{"compound": "wurtzite AlN", "space_group": "P6_3mc", "system": "Ti_Al-Hf_Al complex, charge -1, spin 3/2, about C1 symmetry", "method": "DD-PBE0 on HSE06 geometries", "remark": "the ground state is unsure", "total aluminum spin population [electrons]": 0.36, "total hafnium spin population [electrons]": 0.46, "total nitrogen spin population [electrons]": 0.52, "total titanium spin population [electrons]": 1.67}